DFT results

Sr$_{3}$SbI$_{3}$ (Pm$\bar{3}$m, #221) by evGW0 from PBE -> lowest direct quasiparticle bandgap at the evGW₀ level 2.68 eV
Na2TiO3 (C2/m) by evGW0 from r²SCAN -> lowest direct quasiparticle bandgap at the evGW₀ level 6.09 eV
defect chalcopyrite mercury thiogallate by evGW0 from r²SCAN -> lowest direct quasiparticle bandgap at the evGW₀ level 3.14 eV; vs measured: smallest direct gap = 2.84 eV (thiogallate, 300 K, optical)
antimony selenoiodide (SbSeI) (Pnma, #62) by evGW0 from r²SCAN -> lowest direct quasiparticle bandgap at the evGW₀ level 2.32 eV
ordered Ge$_{0.5}$Si$_{0.5}$Cl$_{2}$ (Amm2, #38) by evGW0 from PBE -> lowest direct quasiparticle bandgap at the evGW₀ level 4.03 eV
cadmium silicon phosphide (CdSiP$_{2}$) (I$\bar{4}$2d, #122) by evGW0 from PBE -> lowest direct quasiparticle bandgap at the evGW₀ level 2.10 eV; vs measured: smallest direct gap = 2.71 eV (chalcopyrite, 90 K, thermoreflectance)
BaP2O6 (P1) by evGW0 from r²SCAN -> lowest direct quasiparticle bandgap at the evGW₀ level 9.20 eV